Formula; Space group; Functional; Remark; Result
ScTiCoRh; No. 99; r2SCAN meta-GGA; -; "bare intraband plasma frequency ħω_p 3.44 eV; minimum principal-axis bare plasma energy ħω_p,min 3.35 eV; energy of the lowest-lying plasmon 13.20 eV; solar absorptance at zero transmittance 47 %; VLT (10 nm film) 26 %; hyperbolic bandwidth 0.00 eV"
Mg6Ir2Au; No. 164; r2SCAN meta-GGA; -; "Im ε_inter at ħω = 3 eV 13; Im ε_inter at ħω = 5 eV 4.0"
ScPtP; P-62m; r2SCAN meta-GGA; -; "volume-specific absorption cross-section σ_abs/V of a small sphere in H₂O (400–700 nm) 12 μm²/μm³; volume-specific absorption cross-section σ_abs/V of a small sphere in H₂O (700–1350 nm) 3.9 μm²/μm³"
Y4Bi2Sb; No. 122; r²SCAN+rVV10; -; "ρλ along the worst axis 84.8 ×10⁻¹⁶ Ω m²; current spin polarization 44 %"
Ni4InSn6; No. 121; r2SCAN meta-GGA; -; ΔE_f -0.03 eV per atom
NaBS4O14; No. 14; r2SCAN meta-GGA; -; "first-neighbor distance r(S–O) 1.41 Å; first-neighbor distance r(B–O) 1.46 Å; first-neighbor distance r(Na–O) 2.34 Å"
C13H9NO2; No. 4; HSE06 hybrid DFT; -; theoretical E_g 3.15 eV
Ni3AuAs8; No. 148; r2SCAN meta-GGA; -; stiffness coefficient c15 -3.0 GPa
Ho4Ni2InGe4; C2/m; r2SCAN meta-GGA; -; "Drude plasma frequency 2.54 eV; rms electron group velocity at E_F 4.11 ×10⁵ m/s; ρ_0λ product 33.1 ×10⁻¹⁶ Ω m²; min. plasma freq. 2.15 eV; largest principal value of ω_p 2.93 eV; resistivity–mean free path product along the best axis 26.0 ×10⁻¹⁶ Ω m²"
Ba2CaFeO6; No. 225; r²SCAN+U; -; "mean atoms-in-molecules (AIM) basin volume for Ba 22.2 Å3; mean atoms-in-molecules (AIM) basin volume for Ca 10.7 Å3; mean atoms-in-molecules (AIM) basin volume for Fe 6.1 Å3; mean atoms-in-molecules (AIM) basin volume for O 13.1 Å3"
SnAs4S7; No. 11; r²SCAN+rVV10; -; "hole effective mass at 23° from the normal to the bc plane 0.20 m0; hole effective mass along b 0.35 m0; m*_h (9° off [10−1]) 0.69 m0"
BaYSe2; R-3m; r²SCAN+rVV10; -; "λ at the reflectance dip 590 nm; R_min at the reflectivity dip 3 %"
Ti2AgC; No. 166; r2SCAN meta-GGA; -; "mean atoms-in-molecules (AIM) basin volume for Ti 10.2 Å3; mean atoms-in-molecules (AIM) basin volume for Ag 23.1 Å3; mean atoms-in-molecules (AIM) basin volume for C 13.1 Å3"
SrPb2NpO8; No. 65; r2SCAN meta-GGA; -; conduction-band effective mass 0.79 m0
TlAgSrF6; No. 102; r2SCAN meta-GGA; -; "E_hull 80 meV atom⁻¹; cohesive energy of the solid 3.86 eV per atom; volumetric mass density 5.37 g/cc; heat of formation with spin-orbit effects included -2.504 eV per atom"
Y3ScPd12; No. 123; r2SCAN meta-GGA; -; "volume-specific absorption cross-section σ_abs/V of a small sphere in H₂O (400–700 nm) 8.0 μm²/μm³; volume-specific absorption cross-section σ_abs/V of a small sphere in H₂O (700–1350 nm) 5.6 μm²/μm³"
Fe5Ge3O12; Fdd2; HSE06 hybrid DFT; -; "largest unsigned sphere-projected magnetic moment among iron sites 4.01 Bohr magnetons; largest unsigned sphere-projected magnetic moment among oxygen sites 0.13 Bohr magnetons"
Sc4GeAsSe2; No. 10; r2SCAN meta-GGA; -; "modulus of elasticity in shear 57.5 GPa; Young's modulus 141 GPa; Poisson coefficient 0.22; volumetric mass density 4.87 g/cc; bulk modulus (K) 84.8 GPa; universal elastic anisotropy (A_U) 0.32"
Sc4NiPd2Ag; R-3m; r2SCAN meta-GGA; -; "modulus of elasticity in shear 36.4 GPa; Young's modulus 98.3 GPa; Poisson coefficient 0.35; volumetric mass density 6.51 g/cc; bulk modulus (K) 110 GPa; universal elastic anisotropy (A_U) 0.03"
Ba4IrGa3; No. 25; r2SCAN meta-GGA; -; mean atomic volume 33.4 Å³ per atom
Sc2TeSe; No. 194; r2SCAN meta-GGA; metallic, and in good metals electrons carry most of the heat; "electronic thermal conductivity from the Wiedemann–Franz law at room temperature 19 W m-1 K-1; bulk-to-shear modulus ratio 1.83; longitudinal acoustic velocity 5.01 km/s; transverse elastic wave velocity v_t 2.82 km/s; Debye-averaged speed of sound 3.13 km/s; T_D 330 K; amorphous limit of the lattice thermal conductivity 0.74 W m-1 K-1"
Au2InSnBi; No. 12; r²SCAN+rVV10; -; mean atomic volume 24.8 Å³ per atom
AgGaAl4S8; No. 111; r2SCAN meta-GGA; -; "occupation n_4d per Ag atom 9.8; occupied Ag 4d band centre relative to the VBM -2.71 eV; occupation n_4s per Ga atom 1.0; occupied Ga 4s band centre relative to the VBM -8.57 eV; occupation n_4p per Ga atom 1.7; occupation n_3p per Al atom 1.6"
KSr(CO3)F; No. 187; r2SCAN meta-GGA; -; "bulk-to-shear modulus ratio 2.09; longitudinal acoustic velocity 5.18 km/s; transverse elastic wave velocity v_t 2.80 km/s; Debye-averaged speed of sound 3.12 km/s; T_D 369 K; amorphous limit of the lattice thermal conductivity 0.94 W m-1 K-1"